According to HSE, iron carbodiimide in Cmcm, No. 63 has a highest spin moment of any atom of 3.536 μ_B.